According to DFT-r2SCAN, Si_Ga–F_i in hexagonal GaN (charge 0, Cs symmetry, local vibrational mode: the highest of 10 found about its light atoms) (remark: further local modes may be missing) has a Δω_harm (¹⁴N → ¹⁵N at an N site 1.84 Å from the defect Si) of -22.9 cm-1.